Relaxed structures from a DFT study of Hf on Ge's site next to a vacancy of Ge in GeO2 (P3121)

They can include metastable forms and reference structures, such as a clean host or a free molecule. Learned potentials proposed many of the starting structures, and made any amorphous part.

A periodic cell (Ge40HfO84), relaxed in HSE06:
125
Lattice="-2.533 4.3873 -11.3955 12.6649 -4.3873 0 -10.1319 -8.7745 0" pbc="T T T"
Ge 1.377 -6.357 -11.371
O -2.077 -0.28 -11.119
Hf -3.233 1.389 -11.146
O -9.357 -4.888 -10.86
O 0.74 -4.831 -10.837
O -6.751 -0.509 -10.778
O 3.392 -0.49 -10.836
O -4.163 -5.128 -10.667
O 6.727 0.804 -10.413
O -6.275 -3.213 -10.169
O 1.262 -7.534 -10.079
O 8.554 -1.583 -10.093
O 1.323 1.267 -10.076
O 3.815 -3.151 -10.043
O -1.266 -2.918 -10.05
Ge -10.383 -4.445 -9.523
Ge -5.224 -4.418 -9.499
Ge 4.838 -4.432 -9.481
Ge -0.303 -4.278 -9.546
Ge 2.361 -0.011 -9.517
Ge 7.541 -0.359 -9.413
O 3.827 -5.757 -8.986
O -1.311 -5.599 -8.997
O 1.324 -1.289 -8.973
O -1.247 2.982 -8.996
O -3.411 -1.052 -8.87
O -6.304 -5.605 -8.846
O 6.198 -1.213 -8.692
O -3.094 0.261 -8.555
O -4.227 -3.697 -8.265
O -1.686 -8.306 -8.172
O 0.695 -3.873 -8.167
O -1.687 0.296 -8.19
O -9.413 -3.973 -8.148
O 5.803 -3.964 -8.107
O 3.311 0.485 -8.146
Ge -1.162 -6.735 -7.678
Ge -6.229 -6.771 -7.559
Ge 3.897 -6.832 -7.615
Ge 1.359 -2.371 -7.613
Ge -1.194 1.935 -7.597
Ge 6.337 -2.433 -7.468
Ge -3.63 -2.259 -7.523
O 0.484 -6.959 -7.151
O -4.58 -6.995 -7.066
O -7.13 -2.655 -7.059
O 2.977 -2.639 -7.027
O 0.437 1.732 -7.047
O -2.078 -2.676 -6.891
O 7.974 -2.666 -6.948
O -2.042 -6.158 -6.281
O 3.012 -6.178 -6.268
O 10.534 -1.854 -6.272
O 0.484 -1.704 -6.26
O -4.64 -1.632 -6.26
O -7.153 -6.182 -6.208
O 5.486 -1.876 -6.067
Ge 1.361 -6.383 -5.766
Ge -8.799 -6.382 -5.694
Ge -3.664 -6.392 -5.712
Ge 6.402 -6.356 -5.708
Ge 8.931 -2.086 -5.625
Ge -1.104 -1.984 -5.624
Ge 3.819 -2.021 -5.631
O 3.299 -9.212 -5.17
O -4.312 -4.865 -5.18
O 0.759 -4.843 -5.238
O 5.752 -4.844 -5.157
O 3.288 -0.435 -5.159
O -1.738 -9.301 -5.088
O -1.738 -0.453 -5.107
O -3.757 -7.485 -4.361
O 1.25 -7.469 -4.404
O -6.274 -3.057 -4.351
O -8.903 -7.468 -4.336
O 8.884 -3.188 -4.273
O 3.709 -3.112 -4.277
O -1.132 -3.044 -4.247
Ge -2.755 -8.779 -3.776
Ge 2.303 -8.722 -3.817
Ge -5.299 -4.393 -3.82
Ge -0.132 -4.395 -3.812
Ge 4.806 -4.368 -3.766
Ge 2.3 0.047 -3.807
Ge 9.964 -4.436 -3.706
O 1.317 -10.068 -3.321
O -6.373 -5.655 -3.28
O -1.196 -5.656 -3.267
O 1.336 -1.304 -3.307
O 3.805 -5.674 -3.228
O 6.345 -1.277 -3.203
O -3.576 -1.432 -3.134
O 0.967 -3.966 -2.535
O 5.857 -3.909 -2.452
O -6.867 -8.26 -2.438
O -1.777 -8.288 -2.425
O 3.232 -8.246 -2.424
O -4.32 -4.015 -2.437
O 10.959 -3.902 -2.385
Ge 1.557 -2.415 -1.989
Ge 1.449 -11.116 -1.94
Ge -1.133 -6.759 -1.917
Ge -6.265 -6.72 -1.904
Ge 6.494 -2.396 -1.876
Ge 3.834 -6.718 -1.834
Ge -3.572 -2.573 -1.807
O 3.079 -11.341 -1.388
O -4.621 -6.974 -1.401
O 3.2 -2.602 -1.45
O 8.138 -2.65 -1.384
O 0.479 -7.007 -1.347
O 5.469 -7.007 -1.305
O -2.043 -3.056 -1.157
O 0.548 -10.476 -0.599
O -2.061 -6.148 -0.568
O 0.612 -1.899 -0.634
O -4.484 -10.554 -0.477
O 8.116 -6.287 -0.523
O -7.113 -6.107 -0.508
O 2.93 -6.013 -0.524
Ge -1.017 -10.956 -0.016
Ge -3.692 -6.418 -0.045
Ge 6.468 -6.435 0.001
Ge 1.254 -6.169 -0.007
Ge 3.987 -2.005 -0.012

A periodic cell (Ge40HfO84, charge -1, net moment 1 μB), relaxed in HSE06:
125
Lattice="-2.533 4.3873 -11.3955 12.6649 -4.3873 0 -10.1319 -8.7745 0" pbc="T T T"
Ge -1.17 -2.099 -11.375
Ge 3.926 -2.041 -11.381
Ge -3.633 2.422 -11.341
Ge 1.214 -6.449 -11.244
O -9.342 -4.842 -10.894
O -1.754 -0.521 -10.913
O 3.338 -0.494 -10.875
O -4.292 -4.866 -10.824
O 8.367 -0.469 -10.789
O -6.849 -0.434 -10.828
O 0.414 -5.054 -10.618
O -3.948 -7.645 -10.273
O -6.342 -3.072 -10.093
O 1.429 1.334 -10.103
O -1.35 -3.076 -9.958
O 3.78 -3.135 -10.032
O -3.668 1.305 -10.009
O 1.241 -7.601 -9.943
Ge -10.341 -4.497 -9.514
Ge -5.339 -4.374 -9.522
Ge 4.807 -4.421 -9.463
Ge 7.234 -0.051 -9.521
Ge -2.689 -0.045 -9.532
Ge 2.409 0.029 -9.493
Ge -0.551 -4.476 -9.247
O 6.262 -1.444 -9.076
O 3.789 -5.735 -8.965
O -6.431 -5.616 -9.003
O -3.799 -1.251 -8.956
O 1.335 -1.237 -8.966
O -1.176 2.935 -8.989
O -1.724 -5.449 -8.484
O -9.349 -4.022 -8.168
O -1.621 0.309 -8.198
O 3.433 0.498 -8.171
O -2.119 -8.316 -8.082
O 5.789 -3.976 -8.092
O 0.666 -3.897 -8.109
O -4.433 -3.839 -8.132
Ge -6.053 -6.714 -7.672
Ge 3.731 -6.822 -7.6
Ge 1.35 -2.379 -7.647
Ge 6.417 -2.412 -7.634
Ge -3.744 -2.345 -7.607
Ge -1.03 1.843 -7.637
O -4.371 -6.707 -7.456
O 2.983 -2.612 -7.081
O 8.065 -2.596 -7.111
O 0.62 1.698 -7.121
Hf -2.39 -6.715 -6.963
O -2.133 -2.609 -7.006
O -7.344 -2.627 -6.916
O 2.544 -6.24 -6.501
O -0.454 -6.664 -6.331
O -6.99 -6.184 -6.269
O 10.706 -2.018 -6.277
O 5.522 -1.758 -6.289
O -4.695 -1.733 -6.275
O 0.464 -1.713 -6.296
Ge -8.639 -6.391 -5.77
Ge 6.35 -6.341 -5.697
Ge 9.058 -2.163 -5.743
Ge -1.14 -1.994 -5.709
Ge 3.889 -1.978 -5.735
Ge 1.052 -6.376 -5.602
O -3.352 -4.794 -5.432
O 3.334 -9.267 -5.231
O 3.318 -0.441 -5.157
O -3.059 -7.465 -5.141
O -4.543 -5.184 -5.094
O 5.759 -4.811 -5.149
O -1.704 -0.465 -5.123
O -1.296 -9.44 -4.959
O 1.014 -4.772 -4.887
O 8.787 -3.335 -4.479
O -8.798 -7.436 -4.378
O 3.77 -3.047 -4.362
O 1.311 -7.523 -4.3
O -1.181 -3.052 -4.331
O -6.307 -3.023 -4.309
Ge -2.563 -8.665 -4.052
Ge 2.357 -8.815 -3.851
Ge 9.909 -4.453 -3.796
Ge 4.81 -4.306 -3.777
Ge 2.328 0.04 -3.809
Ge -5.379 -4.332 -3.679
Ge -0.14 -4.29 -3.696
O -3.749 -9.856 -3.469
O 1.372 -10.126 -3.266
O -1.182 -5.591 -3.218
O 3.841 -5.618 -3.181
O -3.725 -1.397 -3.246
O 1.304 -1.246 -3.239
O -6.469 -5.548 -3.122
O 3.385 -8.332 -2.518
O -1.89 -8.182 -2.499
O 5.846 -3.725 -2.515
O -6.865 -8.235 -2.426
O -4.222 -3.963 -2.446
O 10.825 -3.917 -2.419
O 0.723 -3.802 -2.273
Ge 6.471 -2.15 -2.095
Ge 1.353 -11.172 -1.881
Ge 3.927 -6.801 -1.905
Ge -1.168 -6.732 -1.91
Ge -3.622 -2.429 -1.855
Ge -6.374 -6.693 -1.796
Ge 1.414 -2.279 -1.839
O 8.093 -2.429 -1.539
O 5.57 -7.03 -1.364
O -4.706 -6.89 -1.353
O 3.058 -2.574 -1.367
O 2.953 -11.468 -1.271
O 0.438 -7.08 -1.332
O -1.996 -2.637 -1.293
O -4.542 -10.354 -0.69
O -2.093 -6.1 -0.567
O 0.443 -10.538 -0.538
O 3.006 -6.296 -0.519
O 8.094 -6.208 -0.536
O 0.517 -1.621 -0.497
O -7.295 -6.114 -0.434
Ge -1.214 -10.779 -0.063
Ge 4.019 -1.949 -0.051
Ge -3.72 -6.345 -0.024

A periodic cell (Ge40HfO84), relaxed in DD-r2SCAN (33.9% exact exchange):
125
Lattice="-2.4979 4.3265 -11.2657 12.4895 -4.3265 0 -9.9916 -8.653 0" pbc="T T T"
Ge 1.384 -6.261 -11.248
O -1.975 -0.27 -10.983
Hf -3.15 1.368 -10.984
O -9.215 -4.811 -10.746
O 0.741 -4.758 -10.715
O -6.66 -0.485 -10.667
O 3.347 -0.477 -10.725
O -4.11 -5.024 -10.579
O 6.621 0.84 -10.244
O -6.202 -3.152 -10.054
O 1.242 -7.427 -9.973
O 8.418 -1.544 -9.983
O 1.305 1.255 -9.962
O 3.761 -3.1 -9.926
O -1.246 -2.888 -9.926
Ge -10.249 -4.397 -9.429
Ge 4.76 -4.381 -9.376
Ge -5.159 -4.35 -9.403
Ge -0.299 -4.238 -9.431
Ge 2.324 -0.02 -9.414
Ge 7.406 -0.354 -9.29
O 3.77 -5.706 -8.897
O -1.291 -5.555 -8.9
O 1.306 -1.295 -8.878
O -1.239 2.909 -8.922
O -6.203 -5.55 -8.761
O -3.408 -1.024 -8.814
O 6.082 -1.225 -8.595
O -3.052 0.281 -8.537
O -4.174 -3.635 -8.18
O -9.297 -3.946 -8.054
O 0.689 -3.847 -8.061
O -1.693 0.272 -8.097
O -1.689 -8.216 -8.04
O 5.711 -3.938 -8.002
O 3.264 0.459 -8.049
Ge -1.139 -6.663 -7.579
Ge 3.852 -6.765 -7.534
Ge -6.127 -6.693 -7.475
Ge 1.358 -2.36 -7.527
Ge -3.567 -2.208 -7.466
Ge -1.173 1.893 -7.524
Ge 6.245 -2.422 -7.374
O 0.496 -6.873 -7.067
O -4.493 -6.893 -6.982
O -7.012 -2.629 -6.989
O 2.965 -2.607 -6.953
O 0.44 1.691 -6.98
O -2.021 -2.6 -6.853
O 7.877 -2.627 -6.877
O -1.989 -6.059 -6.196
O 2.993 -6.096 -6.198
O 10.403 -1.828 -6.208
O 0.507 -1.685 -6.182
O -4.556 -1.587 -6.205
O -7.042 -6.094 -6.144
O 5.429 -1.852 -5.977
Ge 1.356 -6.278 -5.7
Ge 6.326 -6.246 -5.658
Ge -8.675 -6.283 -5.643
Ge -3.598 -6.28 -5.637
Ge 3.773 -1.981 -5.561
Ge 8.814 -2.041 -5.564
Ge -1.076 -1.94 -5.568
O 0.752 -4.754 -5.183
O 3.235 -9.071 -5.138
O -4.25 -4.769 -5.123
O 5.661 -4.755 -5.117
O -1.713 -0.427 -5.056
O 3.232 -0.412 -5.108
O -1.719 -9.153 -5.035
O -3.705 -7.358 -4.296
O -8.791 -7.343 -4.287
O 1.236 -7.338 -4.339
O -6.179 -2.981 -4.3
O 3.646 -3.057 -4.217
O 8.757 -3.129 -4.222
O -1.135 -2.996 -4.21
Ge 2.266 -8.598 -3.78
Ge -5.228 -4.313 -3.772
Ge -0.142 -4.33 -3.77
Ge 2.252 0.055 -3.765
Ge -2.723 -8.651 -3.726
Ge 9.821 -4.371 -3.664
Ge 4.731 -4.308 -3.726
O 1.291 -9.933 -3.292
O -6.285 -5.574 -3.251
O 1.309 -1.291 -3.272
O -1.177 -5.594 -3.231
O 3.755 -5.614 -3.195
O 6.258 -1.269 -3.166
O -3.516 -1.425 -3.095
O 0.944 -3.914 -2.499
O -6.77 -8.151 -2.413
O -1.742 -8.188 -2.387
O 3.211 -8.161 -2.406
O -4.257 -3.965 -2.396
O 5.785 -3.873 -2.428
O 10.817 -3.857 -2.357
Ge 1.549 -2.385 -1.965
Ge 1.455 -10.97 -1.925
Ge -1.088 -6.679 -1.89
Ge -6.156 -6.631 -1.892
Ge 6.429 -2.38 -1.857
Ge 3.821 -6.654 -1.819
Ge -3.485 -2.55 -1.775
O 3.077 -11.173 -1.395
O -4.522 -6.871 -1.408
O 3.184 -2.567 -1.446
O 8.062 -2.619 -1.38
O 0.517 -6.908 -1.339
O 5.449 -6.919 -1.313
O -1.965 -3.035 -1.151
O 0.582 -10.34 -0.58
O 0.649 -1.856 -0.603
O -4.389 -10.419 -0.465
O 8.051 -6.2 -0.496
O -1.995 -6.072 -0.545
O -6.977 -6.024 -0.497
O 2.947 -5.966 -0.502
Ge -3.623 -6.314 -0.053
Ge -0.982 -10.785 -0.017
Ge 6.41 -6.34 -0.001
Ge 1.284 -6.094 0
Ge 3.953 -1.973 -0.017

A periodic cell (Ge40HfO84, charge -1, net moment 1 μB), relaxed in DD-r2SCAN (33.9% exact exchange):
125
Lattice="-2.4979 4.3265 -11.2657 12.4895 -4.3265 0 -9.9916 -8.653 0" pbc="T T T"
Ge -1.135 -2.065 -11.222
Ge 3.883 -2.014 -11.244
Ge -3.575 2.396 -11.209
Ge 1.217 -6.344 -11.119
O -9.205 -4.769 -10.763
O -1.73 -0.507 -10.773
O -4.252 -4.8 -10.693
O 3.292 -0.487 -10.737
O 8.243 -0.455 -10.662
O -6.77 -0.429 -10.716
O 0.416 -4.971 -10.487
O -3.908 -7.541 -10.129
O -6.268 -3.024 -9.965
O 1.389 1.308 -9.976
O 3.71 -3.097 -9.91
O -3.635 1.287 -9.893
O 1.224 -7.493 -9.836
O -1.331 -3.026 -9.815
Ge -10.217 -4.452 -9.406
Ge 4.716 -4.384 -9.358
Ge -5.292 -4.327 -9.401
Ge -2.677 -0.054 -9.412
Ge 7.117 -0.069 -9.398
Ge 2.352 0.009 -9.372
Ge -0.56 -4.432 -9.131
O 6.168 -1.465 -8.978
O 3.713 -5.694 -8.874
O -6.371 -5.562 -8.895
O -3.766 -1.261 -8.851
O 1.3 -1.258 -8.863
O -1.174 2.86 -8.899
O -1.735 -5.412 -8.412
O -9.252 -4 -8.053
O -1.632 0.281 -8.076
O -2.11 -8.255 -7.952
O 5.686 -3.962 -7.993
O 0.629 -3.877 -7.976
O -4.39 -3.81 -8.024
O 3.35 0.469 -8.048
Ge -5.998 -6.636 -7.563
Ge 3.674 -6.755 -7.508
Ge 1.325 -2.374 -7.544
Ge 6.329 -2.419 -7.546
Ge -3.702 -2.334 -7.506
Ge -1.026 1.8 -7.543
O -4.331 -6.639 -7.366
O 2.946 -2.591 -6.99
O 7.959 -2.626 -7.027
O 0.607 1.666 -7.029
Hf -2.373 -6.64 -6.861
O -2.109 -2.597 -6.901
O -7.236 -2.599 -6.842
O 2.521 -6.164 -6.401
O -0.45 -6.551 -6.246
O -6.908 -6.09 -6.176
O 10.555 -1.974 -6.198
O -4.629 -1.72 -6.179
O 0.458 -1.687 -6.212
O 5.457 -1.742 -6.218
Ge -8.543 -6.29 -5.687
Ge 8.919 -2.119 -5.682
Ge 3.838 -1.938 -5.665
Ge 6.249 -6.248 -5.619
Ge -1.132 -1.95 -5.629
Ge 1.039 -6.255 -5.519
O -3.238 -4.768 -5.313
O 3.25 -9.125 -5.162
O -4.517 -4.898 -5.185
O 5.649 -4.731 -5.096
O -1.725 -0.437 -5.079
O 3.253 -0.418 -5.107
O -1.372 -9.256 -5.002
O -3.089 -7.292 -5.009
O 0.985 -4.659 -4.833
O 8.663 -3.221 -4.374
O -8.706 -7.324 -4.308
O 3.712 -2.974 -4.287
O 1.273 -7.383 -4.217
O 6.226 -7.291 -4.231
O -1.174 -2.971 -4.241
Ge -2.569 -8.528 -3.994
Ge 2.29 -8.685 -3.788
Ge 2.272 0.035 -3.762
Ge 9.749 -4.378 -3.74
Ge -5.309 -4.27 -3.669
Ge 4.722 -4.243 -3.722
Ge -0.151 -4.214 -3.631
O -3.712 -9.731 -3.412
O 1.311 -9.983 -3.213
O -1.151 -5.532 -3.176
O -3.694 -1.379 -3.208
O 1.275 -1.251 -3.202
O -6.35 -5.512 -3.126
O 3.77 -5.55 -3.137
O 3.324 -8.234 -2.47
O -1.833 -8.103 -2.472
O 5.765 -3.694 -2.474
O -6.786 -8.14 -2.389
O -4.156 -3.93 -2.445
O 10.683 -3.884 -2.379
O 0.717 -3.767 -2.218
Ge 6.399 -2.141 -2.058
Ge -1.126 -6.663 -1.882
Ge 3.882 -6.721 -1.874
Ge 1.337 -11.029 -1.846
Ge -6.268 -6.616 -1.786
Ge -3.561 -2.418 -1.842
Ge 1.411 -2.258 -1.805
O 8.009 -2.411 -1.515
O 5.513 -6.937 -1.352
O 3.045 -2.535 -1.352
O 2.934 -11.296 -1.266
O 0.462 -6.995 -1.3
O -4.617 -6.815 -1.345
O -1.947 -2.599 -1.289
O -4.444 -10.23 -0.653
O -2.041 -6.034 -0.551
O 0.456 -10.41 -0.498
O 2.992 -6.212 -0.489
O 8.003 -6.146 -0.522
O 0.531 -1.597 -0.473
O -7.169 -6.016 -0.439
Ge -1.19 -10.633 -0.041
Ge -3.658 -6.26 -0.023
Ge 3.983 -1.922 -0.036

A periodic cell (Ge40HfO84), relaxed in r2SCAN:
125
Lattice="-2.4937 4.3191 -11.3492 12.4683 -4.3191 0 -9.9746 -8.6383 0" pbc="T T T"
Ge 1.383 -6.248 -11.338
Ge 3.915 -1.997 -11.347
Ge -1.201 -1.748 -11.34
O -1.96 -0.231 -11.054
Hf -3.123 1.419 -11.08
O -9.189 -4.756 -10.848
O 0.747 -4.711 -10.825
O -6.653 -0.441 -10.775
O 3.344 -0.431 -10.827
O -4.102 -4.919 -10.739
O -3.481 -7.725 -10.227
O 8.38 -1.489 -10.105
O 1.189 -7.406 -10.032
O -6.217 -3.101 -10.048
O 3.724 -3.069 -9.97
O -1.274 -2.867 -9.973
O 1.274 1.278 -10.009
Ge -10.249 -4.394 -9.506
Ge -5.158 -4.357 -9.479
Ge -0.299 -4.232 -9.502
Ge 2.311 -0.021 -9.481
Ge 4.744 -4.373 -9.442
Ge 7.35 -0.325 -9.354
O 3.726 -5.712 -8.98
O -1.322 -5.561 -8.988
O 1.266 -1.314 -8.973
O -1.277 2.872 -9.032
O -6.21 -5.612 -8.9
O -3.421 -1.099 -8.912
O 6.013 -1.237 -8.685
O -3.105 0.223 -8.578
O -4.161 -3.749 -8.179
O -1.665 0.227 -8.15
O -1.699 -8.232 -8.06
O -9.296 -3.98 -8.092
O 0.701 -3.886 -8.101
O 3.248 0.404 -8.067
O 5.72 -3.979 -8.042
Ge 3.839 -6.764 -7.586
Ge -1.138 -6.651 -7.628
Ge 1.365 -2.365 -7.585
Ge -1.169 1.874 -7.589
Ge -6.109 -6.7 -7.538
Ge -3.563 -2.271 -7.508
Ge 6.24 -2.425 -7.435
O -4.45 -6.899 -7.052
O 0.523 -6.88 -7.136
O -6.978 -2.665 -7.057
O 0.48 1.679 -7.073
O 3.001 -2.618 -7.03
O 7.91 -2.6 -6.981
O -1.982 -2.657 -6.919
O 3.015 -6.065 -6.215
O -6.997 -6.038 -6.189
O -1.952 -6.016 -6.209
O 10.434 -1.783 -6.235
O 0.539 -1.661 -6.212
O -4.52 -1.596 -6.219
O 5.465 -1.837 -5.997
Ge -8.654 -6.253 -5.701
Ge -3.589 -6.251 -5.674
Ge 1.352 -6.259 -5.734
Ge 6.31 -6.248 -5.694
Ge 3.78 -1.966 -5.605
Ge 8.812 -2.008 -5.618
Ge -1.07 -1.937 -5.613
O 3.227 -9.012 -5.197
O -4.242 -4.709 -5.179
O 0.744 -4.706 -5.235
O 5.655 -4.719 -5.181
O 3.252 -0.363 -5.174
O -1.709 -9.078 -5.1
O -1.726 -0.396 -5.136
O -8.8 -7.306 -4.313
O -3.734 -7.313 -4.295
O 1.196 -7.305 -4.337
O -6.222 -2.967 -4.292
O 8.704 -3.097 -4.249
O -1.163 -2.963 -4.206
O 3.614 -3.036 -4.233
Ge -2.724 -8.627 -3.754
Ge 2.251 -8.584 -3.801
Ge -5.229 -4.305 -3.787
Ge -0.153 -4.318 -3.785
Ge 4.721 -4.304 -3.756
Ge 2.252 0.064 -3.806
Ge 9.783 -4.364 -3.71
O 1.246 -9.932 -3.327
O -6.293 -5.599 -3.291
O -1.218 -5.593 -3.261
O 1.288 -1.305 -3.346
O 3.717 -5.625 -3.241
O -3.569 -1.436 -3.158
O 6.213 -1.28 -3.219
O 0.949 -3.935 -2.49
O -6.753 -8.187 -2.408
O -1.729 -8.214 -2.38
O 3.211 -8.19 -2.396
O -4.254 -3.993 -2.378
O 5.79 -3.91 -2.429
O 10.8 -3.904 -2.368
Ge 1.564 -2.372 -1.995
Ge 1.458 -10.976 -1.944
Ge -1.08 -6.676 -1.893
Ge -6.132 -6.642 -1.896
Ge 6.427 -2.381 -1.879
Ge 3.823 -6.651 -1.829
Ge -3.474 -2.54 -1.793
O 3.216 -2.582 -1.473
O 3.111 -11.179 -1.441
O -4.478 -6.913 -1.415
O 0.554 -6.903 -1.363
O 8.088 -2.63 -1.423
O 5.478 -6.93 -1.345
O -1.925 -3.027 -1.189
O 0.671 -1.786 -0.624
O -4.344 -10.376 -0.455
O 0.628 -10.352 -0.542
O 8.076 -6.151 -0.474
O -1.957 -6.061 -0.505
O -6.93 -6.004 -0.475
O 2.983 -5.933 -0.477
Ge -0.987 -10.739 -0.017
Ge -3.612 -6.302 -0.034
Ge 3.957 -1.958 -0.016

A periodic cell (Ge40HfO84, charge -1, net moment 1 μB), relaxed in r2SCAN:
125
Lattice="-2.4937 4.3191 -11.3492 12.4683 -4.3191 0 -9.9746 -8.6383 0" pbc="T T T"
Ge -1.115 -2.052 -11.289
Ge 3.876 -1.997 -11.332
Ge -3.569 2.403 -11.296
Ge 1.23 -6.31 -11.218
O -9.18 -4.72 -10.851
O -1.716 -0.465 -10.863
O -4.238 -4.748 -10.799
O -6.768 -0.392 -10.834
O 3.269 -0.445 -10.843
O 8.232 -0.409 -10.762
O 0.435 -4.899 -10.605
O -3.946 -7.516 -10.171
O 3.662 -3.074 -9.971
O -6.299 -2.998 -10.02
O -3.677 1.298 -9.951
O 1.329 1.315 -10.015
O 1.182 -7.45 -9.898
O -1.348 -2.995 -9.849
Ge -10.22 -4.437 -9.48
Ge -5.295 -4.316 -9.476
Ge 7.101 -0.07 -9.46
Ge -2.685 -0.05 -9.479
Ge 4.694 -4.378 -9.439
Ge 2.324 0 -9.437
Ge -0.558 -4.436 -9.2
O 6.133 -1.487 -9.064
O 3.66 -5.698 -8.968
O -6.395 -5.569 -8.984
O -1.217 2.842 -8.992
O -3.8 -1.273 -8.938
O 1.251 -1.285 -8.944
O -1.751 -5.442 -8.504
O -9.278 -4.015 -8.073
O -4.389 -3.836 -8.062
O -1.644 0.254 -8.104
O 3.334 0.426 -8.083
O -2.092 -8.282 -7.988
O 5.677 -3.999 -8.042
O 0.64 -3.928 -7.999
Ge 3.673 -6.742 -7.562
Ge -5.999 -6.633 -7.622
Ge 1.327 -2.392 -7.589
Ge 6.33 -2.433 -7.606
Ge -3.692 -2.336 -7.561
Ge -1.026 1.801 -7.598
O -4.317 -6.646 -7.421
O 7.985 -2.669 -7.103
O 2.98 -2.613 -7.062
O 0.634 1.648 -7.103
O -7.172 -2.626 -6.954
O -2.074 -2.628 -6.971
Hf -2.362 -6.642 -6.906
O 2.595 -6.101 -6.377
O -0.43 -6.542 -6.312
O -6.874 -6.048 -6.201
O 10.571 -1.928 -6.219
O -4.584 -1.693 -6.194
O 0.49 -1.673 -6.225
O 5.493 -1.723 -6.242
Ge -8.531 -6.269 -5.724
Ge 6.239 -6.239 -5.675
Ge 8.907 -2.101 -5.726
Ge -1.131 -1.94 -5.664
Ge 3.846 -1.928 -5.706
Ge 1.057 -6.22 -5.551
O -4.482 -4.779 -5.31
O -3.159 -4.821 -5.347
O 3.239 -9.068 -5.211
O 5.617 -4.699 -5.173
O 3.253 -0.376 -5.174
O -1.38 -9.186 -5.089
O -1.737 -0.396 -5.148
O -3.135 -7.257 -5.026
O 0.981 -4.592 -4.889
O 8.618 -3.174 -4.371
O -8.728 -7.297 -4.317
O 6.163 -7.28 -4.259
O 3.684 -2.94 -4.287
O 1.244 -7.338 -4.203
O -1.22 -2.933 -4.231
Ge -2.582 -8.508 -4.013
Ge 2.27 -8.668 -3.803
Ge 9.719 -4.365 -3.768
Ge 4.701 -4.245 -3.753
Ge 2.261 0.03 -3.795
Ge -5.29 -4.261 -3.718
Ge -0.168 -4.197 -3.651
O -3.74 -9.735 -3.444
O 1.253 -9.98 -3.257
O -3.737 -1.385 -3.258
O 1.24 -1.274 -3.253
O 3.712 -5.562 -3.189
O -6.338 -5.544 -3.208
O -1.172 -5.548 -3.223
O -1.819 -8.133 -2.464
O 5.767 -3.744 -2.472
O 3.313 -8.267 -2.446
O -6.77 -8.174 -2.386
O -4.148 -3.957 -2.442
O 10.675 -3.925 -2.374
O 0.715 -3.798 -2.206
Ge 6.394 -2.161 -2.067
Ge 1.336 -11.02 -1.858
Ge -1.104 -6.665 -1.89
Ge 3.876 -6.718 -1.887
Ge -3.558 -2.41 -1.859
Ge -6.237 -6.617 -1.817
Ge 1.415 -2.262 -1.818
O 8.032 -2.438 -1.542
O 5.541 -6.935 -1.399
O -4.561 -6.835 -1.395
O 3.072 -2.55 -1.38
O 2.969 -11.281 -1.311
O 0.509 -7.008 -1.318
O -1.916 -2.608 -1.328
O -4.398 -10.217 -0.62
O 0.49 -10.389 -0.465
O 3.033 -6.174 -0.458
O 8.019 -6.096 -0.503
O -1.995 -6.005 -0.528
O 0.559 -1.568 -0.459
O -7.111 -5.976 -0.441
Ge -1.186 -10.613 -0.033
Ge -3.643 -6.243 -0.031
Ge 3.979 -1.917 -0.023
